## Sc5Se4 (I4/m), P substituting for Se, 1 in 12
PET-OMAD-S (machine-learned potential) results
energy of substitution: 0.28 eV

## Rh$_2$NiAl$_4$ (R$\bar{3}$m, rhombohedral)
DFT-HSE06 results
DOS near E$_F$ (about ±0.4 eV): 0.249 states/eV per atom

## Mo$_2$ReSSe$_5$ (Cm, monoclinic)
rVV10 results
cell volume per atom: 20.6 Å3/atom

## HfZrMoZn (F$\bar{4}$3m, cubic)
optB88-vdW results
calculated VBM–CBM gap: 0.00 eV

## orthorhombic EuI$_2$ (Pbca, orthorhombic)
DFT-HSE06 results
calculated VBM–CBM gap: 3.38 eV

## Mg2CdZnO4 (I-42m), (100) surface, 9.4 Å film
DFT-HSE06 results
ionization energy: 6.89 eV

## Sc$_2$CdSe$_4$ (I4$_1$/amd, tetragonal), lead replacing scandium (Pb$_{Sc}$), sublattice concentration 1/8
WC results
calculated gap between the highest occupied and lowest unoccupied levels: 0.000 eV

## CuZn$_2$P$_2$O$_8$ (P$\bar{1}$, triclinic), (001)-oriented surface, film thickness 6.1 Å
r2SCAN+D3(BJ) results
E$_{vac}$ − E$_{CBM}$: 6.09 eV

## Pb$_3$SnSSe$_3$ (Amm2, orthorhombic), neutral missing selenium atom (v$_{Se}$) (next to 4 Pb and 2 Sn), 32-atom supercell, referenced to the pure elements
DFT-HSE06 results
remark: doubtful: it includes the strain energy of another functional's geometry
E$_{form}$: 2.18 eV

## V4InC2As (P-6m2), (11-20) surface, 7.6 Å film
DFT-r2SCAN results
mean nearest-neighbour distance: 2.149 Å
z$_{max}$ − z$_{min}$ of the slab's atomic positions: 6.980 Å
shortest interatomic distance: 1.894 Å

## YHOS (P2$_1$/m, monoclinic)
DFT-PBEsol results
polycrystalline shear modulus in the Voigt-Reuss-Hill approximation: 32.06 GPa
VRH-averaged elastic modulus E: 84.09 GPa
Poisson's ratio (Voigt–Reuss–Hill average): 0.311
longitudinal wave velocity of the polycrystalline aggregate: 5.537 km/s
transverse wave speed c$_T$ in a polycrystalline solid: 2.898 km/s
Debye temperature from elastic wave velocities: 391.3 K

## α-YC$_2$, barium replacing yttrium (Ba$_{Y}$), sublattice concentration 1/8
DFT (LDA) results
DOS near E$_F$ (about ±0.4 eV): 0.265 states/eV per atom

## IrRhZn4Si2, (11-20) film, about 8 Å thick
v2-sregTM results
WF: 4.88 eV

## MgSiPAs (Cc, monoclinic), (010)-oriented surface, film thickness 16.5 Å
SevenNet-l3i5 (machine-learned potential) results
surface energy: 0.65 J/m^2

## Ag3Cu (P-6m2)
DFT-PBEsol results
DOS near E$_F$ (about ±0.2 eV): 0.292 states/eV per atom
average electron speed at the Fermi level: 12.16 10⁵ m/s
polycrystalline shear modulus in the Voigt-Reuss-Hill approximation: 37.90 GPa
VRH-averaged elastic modulus E: 103.4 GPa
single-crystal elastic constant C11: 189.2 GPa
single-crystal elastic constant C12: 114.2 GPa

## ordered Sc$_{0.5}$Ga$_{0.25}$Al$_{0.25}$N (C2/m, monoclinic)
EV93 results
remark: doubtful
electron effective mass m*: 0.46 m_e

## HfZr$_4$CN$_4$ (I4mm, tetragonal), arsenic replacing nitrogen (As$_{N}$) (site 2 of 4), sublattice concentration 1/20
DFT-r2SCAN results
DOS near E$_F$ (about ±0.4 eV): 0.280 states/eV per atom

## AgC$_2$S$_2$O$_6$F$_6$ (P$\bar{1}$, triclinic)
r2SCAN+D3(BJ) results
DOS near E$_F$ (about ±0.4 eV): 0.134 states/eV per atom

## Ta6CoC3S6 (C2/m)
PBEsol+DMFT results
maximum long-time d-shell magnetic moment in the paramagnetic phase: 1.616 μ_B
largest instantaneous d-shell moment m$_{inst}$: 1.835 μ_B

## Nb$_5$Cu$_4$Si$_4$ (I4/m, tetragonal), palladium replacing copper (Pd$_{Cu}$), sublattice concentration 1/12
SOGGA11 results
remark: doubtful: it includes the strain energy of another functional's geometry
energy of substitution: -0.70 eV

## Ag$_2$PdSn (P$\bar{6}$m2, hexagonal), indium replacing palladium (In$_{Pd}$), sublattice concentration 1/9
PET-OMat-S (machine-learned potential) results
energy of substitution: -0.91 eV

## DyCu2Si2 (I4/mmm), (100) surface, 3.9 Å film
DFT-r2SCAN results
remark: doubtful: the cell isn't fully relaxed
WF: 4.04 eV

## beta-Al$_2$TiO$_5$, palladium replacing aluminum (Pd$_{Al}$), 12.5% Pd substitution
DFT-HSE06 results
a-axis lattice constant: 3.614 Å
unit-cell edge length b: 9.407 Å
cell parameter along the c axis: 9.808 Å
avg. dopant–NN distance (6 neighbors): 2.069 Å
ΔV/V (per-atom volumes): 3.148 %

## BaVSnF$_6$ (P1, triclinic), neutral barium interstitial (Ba$_{i}$), 27-atom supercell, referenced to the pure elements
DFT-HSE06 results
remark: doubtful: it includes the strain energy of another functional's geometry
E$_{form}$: 0.69 eV

## FePd$_3$Cu (Cmcm, orthorhombic), (001)-oriented surface, film thickness 7.7 Å
vdW-DF-C09 results
remark: doubtful: it includes the strain energy of another functional's geometry
surface energy: 2.28 J/m^2

## K$_3$Ag$_3$As$_2$ (R$\bar{3}$m, rhombohedral)
DFT-HSE06 results
single-crystal elastic constant C44: 11.65 GPa
Poisson's ratio (Voigt–Reuss–Hill average): 0.310
longitudinal wave velocity of the polycrystalline aggregate: 2.950 km/s
transverse wave speed c$_T$ in a polycrystalline solid: 1.548 km/s
Debye temperature from elastic wave velocities: 168.7 K

## Ti5MoMn6 (Immm)
DFT-r2SCAN results
cell volume per atom: 13.0 Å3/atom

## Nb$_8$Co (I4/mmm, tetragonal), (100)-oriented surface, film thickness 19.2 Å
DFT-r2SCAN results
calculated VBM–CBM gap: 0.00 eV

## Al$_3$PAsSb (C222$_1$, orthorhombic), tin replacing aluminum (Sn$_{Al}$) (next to 2 P and 2 Sb), sublattice concentration 1/12
DFT-r2SCAN results
a-axis lattice constant: 5.815 Å
unit-cell edge length b: 17.34 Å
cell parameter along the c axis: 5.829 Å
avg. dopant–NN distance (4 neighbors): 2.717 Å
ΔV/V (per-atom volumes): 2.025 %

## HfSe$_3$ (P2$_1$/m, monoclinic), germanium replacing selenium (Ge$_{Se}$) (site 1 of 3), sublattice concentration 1/24
rVV10 results
energy of substitution: 1.25 eV

## ScO$_2$ (C2/m, monoclinic)
DFT-r2SCAN results
a-axis lattice constant: 6.569 Å
unit-cell edge length b: 3.368 Å
cell parameter along the c axis: 5.745 Å

## high-pressure clinoenstatite (MgSiO$_3$)
DFT-r2SCAN results
a-axis lattice constant: 9.390 Å
unit-cell edge length b: 8.818 Å
cell parameter along the c axis: 4.994 Å
cell angle beta (conventional cell): 102.5 deg